First-principles data

r2SCAN+rVV10 run on amorphous Si81Ca19 oxynitride with 14% N (remark: a learned potential made the glass) finished: specific mass = 2.57 g/cc
r2SCAN+rVV10 run on a-(Al2O3)0.242(BaO)0.311(ZrO2)0.248(SiO2)0.199 (remark: a learned potential made the glass) finished: clamped-ion relative permittivity = 3.12, relative permittivity εr (static) = 11.1